Simulation summary

WHfS2Se2 (Pm) was studied in optB86b-vdW (remark: doubtful: it includes the strain energy of another functional's geometry), where its enthalpy of formation equals -1.0 eV/atom.
The (010) surface of Th2SiGe (Pmc21) (5.9 Å film) was studied in PET-MAD-S 1.6 (machine-learned potential), where its surface energy per unit area equals 1.4 J m⁻².
The neutral point defect V_{Mo} in MoCrC2 (P-3m1) (36-atom simulation cell) was studied in GGA-PBEsol, where its average DOS within approximately ±0.4 eV of the Fermi level equals 0.537 states/eV per atom.
Within PET-MAD-S 1.6 (machine-learned potential), Y2ScInN4 (R3m) is found to have a polycrystalline shear modulus in the Voigt-Reuss-Hill approximation of 103.9 GPa, a Hill-averaged Young's modulus of 257.9 GPa, a C11 of 321.8 GPa, a C12 of 94.80 GPa, a C13 of 80.88 GPa and a C33 of 339.4 GPa.